compound, space group, case, theory, result, experiment
PBrCl4, P4/nmm, -, "diffusion Monte Carlo on cohesion (with LDA's fixed nodes, against r2SCAN+rVV10)", cohesive energy correction ΔE_coh from diffusion quantum Monte Carlo -0.09 eV/atom, -
TlPd2TiO5, P21/c, -, r²SCAN, E_form -1.51 eV/atom, -
CrSeBr (chromium selenide bromide), F-43m, -, r2SCAN+rVV10, G-modulus 21 GPa; E 52 GPa, -
SrHgSb2O7, P4122, -, HSE06, volume per atom 13.1 Å³/atom, -
Cs2MnInCrAsF6, P21, -, r2SCANh, E_form -2.48 eV/atom, -
LuScCr4Si4, C2/m, -, r²SCAN, E_form -0.50 eV/atom, -
ordered MgTe0.5Se0.5, Pna21, -, HSE06, calculated bandgap 3.36 eV, -
Gd2Mg2O5, P-3m1, -, r²SCAN, largest atomic magnetic moment 6.82 μ_B; magnetic polarization J 0.00 T; energetic preference for ferromagnetism over the lowest-lying alternative ordering -5 meV per magnetic atom, -
Cd4SnAs4, P-43m, -, r2SCAN+rVV10, E_form -0.01 eV/atom, -
ZnTiSb2O6, P1, -, r2SCAN+rVV10, E_form -2.02 eV/atom, -
CuCr2O4 (copper(II) chromite), Pnma, -, r2SCAN+U, theoretical density 5.48 g/cm3; decomposition energy (negative if stable) 13 meV/atom, CuCr2O4 (phase not stated): density 5.4 g/cm³ (tetragonal crystals)
Ag2ZrGa, Fm-3m, -, r²SCAN, volume per atom 17.9 Å³/atom, -
Y2FeMoO6, R3, start: HSE06, G₀W₀@HSE06, QP energy gap Eg from HSE06-based G0W0 2.22 eV; smallest direct QP gap between same-spin bands from one-shot GW on HSE06 2.26 eV; spin splitting of the conduction band edge (HSE06+G0W0) 1.12 eV; valence band edge spin splitting (HSE06+G0W0) 2.29 eV, -
SrLa2MnO6, P21/m, -, r2SCAN+U, volume per atom 13.5 Å³/atom, -
Ba3RhAs3, P-1, no spin, r²SCAN, theoretical density 6.03 g/cm3; atomisation energy per atom 3.92 eV/atom; D(EF) 0.296 per eV per atom, -
K2CuCl4, P42/mnm, -, r2SCAN+U, bulk modulus K 14 GPa, -
Co2NbSn, I4/mmm, -, PBEsol, E_form -0.15 eV/atom, -
Li5NiO4, Pmmn, -, r2SCAN+U, volume per atom 9.4 Å³/atom, -
Fe3Ni4, I4/mmm, (107) surface, r²SCAN, surface energy σ 2.22 J m-2, -
SrCO3, P63/m, -, a fit to the RPA's screening (on r2SCAN's bands), screening wave vector 1.32 Å⁻¹, -
MgGe2Bi2, I4/mmm, -, r2SCAN+rVV10, net spin moment 0.00 μ_B/atom, -
Mn2Sn3Si4, I4/mmm, -, r²SCAN, E_form -0.01 eV/atom, -
WFe3, P63/mmc, spin-unpolarized, r²SCAN, theoretical density 12.85 g/cm3; atomisation energy per atom 4.99 eV/atom; D(EF) 1.536 per eV per atom, -
LaYCo2C2, P-4m2, -, r²SCAN, volume per atom 16.4 Å³/atom, -